- CmPt in Cmcm: r2SCAN mean atomic volume 23.1 Å³ per atom
- LuOBr in P4/nmm: DD-r2SCANH with spin-orbit coupling calculated E_gap 6.43 eV